Simulation summary

[HSE06 ΔSCF] (001)Si/SiO₂ structure, Si atom (bonded to 4 O at 1.57 to 1.77 Å; 2.5 Å from the defect's centre; 5.3 Å into the amorphous SiO2 from the interface) at a Si dangling bond (backed by three O) (charge +1; 3.4 Å into the amorphous SiO2 from the interface) in a stack (remark: atoms' shifts narrowly missed their lab check; one small model of the interface; the frozen core made Si's shifts 12% too large in test molecules): defect-induced shift in the Si 2p binding energy of the same atom = 1.86 eV
[a collision-limit estimate on ωB97M-V//PBE0-D3(BJ)] gas-phase reaction Li(OH) → Li + OH (remark: not checked against measurements): upper bound on log10(k∞/s⁻¹) at 200 °C = -31.5, upper bound on log10(k∞/s⁻¹) at 300 °C = -23.2, upper bound on log10(k∞/s⁻¹) at 400 °C = -17.4
[r2SCAN+rVV10 on rescaled PBEsol geometries] Rh in Fm-3m, (7 -1 1) surface, unreconstructed, vicinal to (100) (remark: not checked against measurements): surface formation energy = 3.09 J/m^2
[r2SCAN + T-matrix and Boltzmann transport] 4H-SiC, vanadium replacing Si, 4H polytype, quasi-cubic (k) Si site, charge +1, no free-carrier scattering, averaged over directions (remark: this method missed its lab check on dopants that give free carriers; the defect's scattering is probably a little low): phononic thermal conductivity at room temperature with 1 × 10¹⁷ defects per cubic centimeter = 428 W/(m·K), lattice component of the thermal conductivity at room temperature with 1 × 10¹⁸ defects per cm³ = 423 W/(m·K), κ_lat(300 K) at a defect concentration of 1×10¹⁹ cm⁻³ = 382 W/(m·K), lattice thermal conductivity κ_L (300 K, 1e20 defects/cm³) = 250 W/(m·K), κ_lat(300 K) at a defect concentration of 1×10²¹ cm⁻³ = 112 W/(m·K)
[rev-vdW-DF2] Si₂H₆* + F* -> SiH₃SiH₂* + HF* step on the Si-terminated C54-TiSi₂(111) slab: d_TS(Si-H), breaking bond = 1.90 Å, d_TS(H-F), forming bond = 1.19 Å, imaginary frequency of the transition state (magnitude, rigid slab) = 1041 1/cm, net atomic Bader charges summed over the adsorbate in the transition state = -0.66 e, zero-point energy contribution to the forward activation barrier = -0.08 eV
[DD-r2SCAN] beta-Si₃N₄, Mg replacing Si, in its lowest form at each charge (remark: the supercell may bias an open shell's anisotropy; not checked against measurements): slope of the defect formation energy versus biaxial strain in the (001) plane (tensile positive) for charge state 0 = -278 meV/%, dE_f/dε for uniaxial stress ∥ [100] (ε > 0 in tension, q = 0, min. over orientations) = -169 meV/%, strain derivative of the defect formation energy for uniaxial stress along [100] (tensile strain positive), charge state 0, maximum over defect orientations = -7 meV/%
[RPBE//PBE0-D3(BJ)] the gas-phase reaction PtF5 → PtF4 + F (remark: not checked against measurements; spin-orbit coupling is treated only roughly): enthalpy of reaction at 298 K = 141.3 kJ mol⁻¹
[r2SCAN+rVV10] Sc,Ta:HfO₂, orthorhombic Pbcn, 3.12% Sc + 3.12% Ta on cation sites, stress-free, one quasi-random Hf30ScTaO64 cell: average effective coordination number of Sc = 5.9, mean bond length of scandium atoms = 2.106 Å, average effective coordination number of Hf = 5.8, mean bond length of hafnium atoms = 2.080 Å, average effective coordination number of Ta = 5.8, mean bond length of tantalum atoms = 1.988 Å
[r2SCAN+rVV10] clean Si(111)-2×2 with adatoms, band of the antisymmetric Si-H stretch of SiH3 bonded to Si (one mode per cell) at the reacting site after the step Si2H6(g) → Si2H5* + H* (at an adatom and the nearest rest atom (bare Si and bare Si)), 1.5 nm² cell (remark: not checked against measurements; this method's intensities are noisy on Si and Ge, and weak ones by twofold or more; the product may have lower forms): I_IR per cell (E ⊥ surface) = 45 km/mol
[r2SCAN+rVV10] initially bare Al(111), after adsorbing 1.2 I per nm², reaction HI(g) → I(surface) + 1/2 H2(g), 0.83 nm² cell (remark: this method missed its lab check): mean reaction energy between zero coverage and this coverage = -1.41 eV
[rev-vdW-DF2] adsorbed CH₃Br on Mo(321) (remark: this method missed its lab check on binding energies): harmonic Gibbs free energy of adsorption at 10 Pa and 200 °C = 0.06 eV, harmonic Gibbs free energy of adsorption at 10 Pa and 300 °C = 0.27 eV, harmonic Gibbs free energy of adsorption at 10 Pa and 400 °C = 0.48 eV
[HSE06 on r2SCAN geometries] amorphous InGaZnO4 (cooled at 270 K/ps), O atom (bonded to 3 In; 3.69 Å from the defect) at an O vacancy holding one H (charge -1; as H on metal; the missing O was bonded to 1 In, 1 Ga and 2 Zn; nearest metals Zn at 1.7 Å, Zn at 1.8 Å, Ga at 1.8 Å, In at 2.6 Å and Zn at 3.3 Å) (remark: such values missed their lab check; a learned potential made the glass; it may ionize in a larger cell; metals trap two of the electrons, and in HSE06 such forms are almost never as stable as charge +1): ¹⁷O quadrupolar coupling constant C_Q = 5.06 MHz
[ωB97M-V//ωB97X-D3(BJ)] gas-phase formation of In(CH₃)Cl₂ and Al(CH₃)₂Cl from InCl₃ and Al(CH₃)₃ via ligand exchange (remark: not checked against measurements): ΔH_rxn at 298 K = -72.4 kJ mol⁻¹, free enthalpy of reaction Δ_rG at 100 °C and 1 bar = -79.4 kJ mol⁻¹, free enthalpy of reaction Δ_rG at 200 °C and 1 bar = -81.3 kJ mol⁻¹, free enthalpy of reaction Δ_rG at 300 °C and 1 bar = -83.2 kJ mol⁻¹, free enthalpy of reaction Δ_rG at 400 °C and 1 bar = -85.0 kJ mol⁻¹
[HSE06 at r2SCAN's lattice] monoclinic HfO₂, complex formed by Sn replacing Hf and a N interstitial, charge 0, at a 3-fold site of O, C1 symmetry: N–O bond length at the defect = 1.314 Å
[rev-vdW-DF2] CH₂CO* + O* → CHCO* + OH* on Ir(111): d_TS(C-H), breaking bond = 1.38 Å, d_TS(H-O), forming bond = 1.23 Å, imaginary frequency of the transition state (magnitude, rigid slab) = 1402 1/cm, net atomic Bader charges summed over the adsorbate in the transition state = -0.80 e, zero-point energy contribution to the forward activation barrier = -0.17 eV
[PBE0-D3(BJ)/SMD//B3LYP-D4 with 12 explicit outer waters] aqueous deprotonation reaction [MnF(H₂O)₅]⁺ → [MnF(OH)(H₂O)₄] + H⁺ (remark: the same calculation in ωB97M-V/SMD missed its lab check; the method's mean absolute error on like measurements is 2.2 log units): −log₁₀ K_a (T = 25 °C) = 8.2
[ωB97M-V/SMD//B3LYP-D4 with no outer waters] formation of [Bi(H₂PO₄)(H₂O)₇]²⁺ from [Bi(H₂O)₈]³⁺ and H₂PO₄⁻ in aqueous solution with release of H₂O, ligand, in any protonation state: phosphate (remark: this method missed its lab check; the method's mean absolute error on like measurements is 8.1 log units): common logarithm of the equilibrium binding constant at 25 °C = 6.9, standard-state reaction Gibbs free energy (25 °C) = -39.4 kJ mol⁻¹
[r2SCAN+rVV10//rev-vdW-DF2] cyclo[CH(SiH3)CHCHCHCH] adsorbed on Sc/Si-terminated ScSi(010) (axes c < a < b) (remark: the same calculation in rev-vdW-DF2 missed its lab check on binding energies; the program warned about an electronic state): harmonic Gibbs free energy of adsorption at 10 Pa and 200 °C = -0.96 eV, harmonic Gibbs free energy of adsorption at 10 Pa and 300 °C = -0.68 eV, harmonic Gibbs free energy of adsorption at 10 Pa and 400 °C = -0.39 eV
[r2SCAN+rVV10] W(110) whose terrace holds 8.0 F atoms per nm², etch step *WOF3 + *F → WOF4(g) (the W is an adatom, and takes F from the terrace), 1.13 nm² cell: ZPE correction to E_a = 0.00 eV, zero-point correction to the reaction energy to the separated products = 0.00 eV
[DLPNO-CCSD(T)/CBS//B3LYP-D4 plus ωB97M-V/SMD solvation] wet-etch step in which liquid water breaks the Si-H bond of the silicon model cluster Si(SiH₃)₃-H, 3 further explicit waters, in pure water, an alternative to the lowest path found, direct path with no adduct (remark: this method missed its lab check): Gibbs free energy barrier at 25 °C (largest rise from the reactants or any preceding minimum) = 166.7 kJ mol⁻¹
[LAK on r2SCAN geometries] Ga₂O₃ in the amorphous state, Ga atom (bonded to 5 O; to 4 O without the defect; 3.81 Å from the defect) at an O vacancy (charge 0; the missing O was bonded to 2 Ga; nearest metals Ga at 1.3 Å, Ga at 1.6 Å, Ga at 3.0 Å, Ga at 3.5 Å and Ga at 3.7 Å) (remark: such values missed their lab check; a learned potential made the glass; includes a lasting rearrangement of the glass): ⁷¹Ga C_Q = 23.7 MHz
[r²SCAN] TiSi in Pnma, free-standing 0.82 nm diameter [001] nanowire, 18 atoms per repeat, as Ti9Si9, 300 K, current along the wire, by projection on atomic spheres (remark: magnetic here, unlike the bulk, perhaps spuriously; very sensitive to the Fermi level; a lower magnetic state may have been missed): proportion of the total ballistic conductance G_bal on atoms with reduced coordination = 91.0 %
[HSE] O at an interstitial site in amorphous In-Ga-Zn oxide (In:Ga:Zn = 3:2:1 at. ratio), at a site where it rests at charge 0 as a peroxide ion, with O bonded to Ga at 1.93 Å, In at 2.28 Å, and O bonded to In at 2.25 Å, Fermi level at the conduction band minimum, against ½O2 (remark: a learned potential made the glass; not checked against measurements, and a related check on crystals missed; a single hole may be bound too weakly; one site in one model; a lower form of another sort isn't counted): energy required to form the defect in charge state -1 = 0.90 eV
[PBE0-D3(BJ)] the gas-phase reaction Si(iBu)F3 → SiF3 + iBu: Si-C bond length to the leaving ligand in the reactant = 1.836 Å, summed Wiberg-Mayer bond order to the departing ligand = 0.86, relaxed force constant of the breaking bond = 318 N/m, Bader charge of the leaving ligand in the reactant = -0.64 e, electronic dissociation energy to frozen fragments = 446 kJ mol⁻¹
[rev-vdW-DF2] the reaction CCO* → CO* + C* on Ru(10-11) (remark: not checked against measurements): reaction energy at infinite separation of the adsorbed species = -0.98 eV
[transition-state theory on ωB97M-V//r2SCAN+rVV10] fluorinated wurtzite ZnO(10-10), with 11.9 F per nm², ligand transfer F* + GeCl4 → Cl* + GeFCl3, which hands Cl to a top Zn atom (originally bonded to 4 F and 1 O), 1.34 nm² cell (remark: r2SCAN+rVV10 missed its lab check on barriers; the surface is metastable, as it has a lower form): log10 of the reaction rate per free site (s⁻¹) from the gas at 1 Torr and 150 °C = 0.2, log10 of the reaction rate per free site (s⁻¹) from the gas at 1 Torr and 250 °C = 0.4, log10 of the reaction rate per free site (s⁻¹) from the gas at 1 Torr and 350 °C = 0.5, log10 of the first-order rate constant in s⁻¹ for reaction of the adsorbed reactant at 150 °C = 5.3, log10 of the first-order rate constant in s⁻¹ for reaction of the adsorbed reactant at 250 °C = 6.6, log10 of the first-order rate constant in s⁻¹ for reaction of the adsorbed reactant at 350 °C = 7.4
[HSE] P42/nmc tetragonal Hf₀.₅Zr₀.₅O₂ containing 3.12% scandium and 3.12% phosphorus on the metal sites, stress-free, one quasi-random Hf15Zr15ScPO64 cell (remark: not checked against measurements): theoretical band gap E_g (counting any defect levels) = 5.91 eV
[LAK on r2SCAN geometries] a-In–Ga–Zn–O with cation ratio In:Ga:Zn = 5:1:6, Ga atom (neighbours O at 1.85, 1.94, 2.05 and 2.10 Å; H at 1.59 Å; nearest metal Zn at 3.14 Å; 1.59 Å from the defect) at interstitial H (charge -1; as H on metal; nearest metals Ga at 1.6 Å, Ga at 2.4 Å, Zn at 2.4 Å, Zn at 2.9 Å and In at 3.2 Å) (remark: such values missed their lab check; a learned potential made the glass; usually not the lowest form at this charge): ⁷¹Ga C_Q = -31.1 MHz, asymmetry η_Q of the quadrupole coupling tensor = 0.11
[HSE06 on r2SCAN geometries] a-In–Ga–Zn–O with cation ratio In:Ga:Zn = 3:1:2, Zn atom (bonded to 4 O at 1.89 to 2.17 Å), defect-free, quenched sample 7 (remark: such values missed their lab check; a learned potential made the glass): ⁶⁷Zn NMR quadrupolar coupling parameter C_Q = -25.5 MHz
[HSE] an O vacancy near the interface of amorphous Al2O3 on amorphous InGaZnO4, 1.6 Å into the amorphous InGaZnO4 from interface 2 (remark: one site in one model; a metastable level; the glass itself may hold the carrier; includes a wider rearrangement of the stack; this method missed its lab check): +1/0 trap level above the valence band edge of amorphous InGaZnO₄ = 2.23 eV
[r²SCAN] Sn_Zn with added H near the a-Al₂O₃/a-InGaZn₄O₇ interface, 0.3 Å into the amorphous InGaZn4O7 from interface 1 (remark: one site in one model; its depth differs with its charge; not checked against measurements): H binding energy relative to interstitial H 6.9 Å into a-InGaZn₄O₇, positive if bound, E_F at the VBM of a-InGaZn₄O₇ = -0.53 eV, E_b(H) referenced to H interstitial 6.9 Å inside a-InGaZn₄O₇, bound > 0, E_F = midgap of a-InGaZn₄O₇ = -0.53 eV
[ωB97M-V/C-PCM//B3LYP-D4] cleavage of the Si–Si bond in the Si cluster model SiH₂(OH)-Si(OH)₃ by HF in water, 3 further explicit waters, etchant at 1 mol/L, associative path (remark: this method missed its lab check): free energy of activation ΔG_act (25 °C, max. rise from reactants or any prior minimum, even off-path) = 84.5 kJ mol⁻¹, log₁₀(k_TST/s⁻¹) per bond (25 °C, [etchant] = 1 M) = -2.0